GGA-PBE gives Zr3Ga2 (space group P4/mbm) a density of states within about 0.2 eV of the Fermi energy of 1.077 states/eV per atom.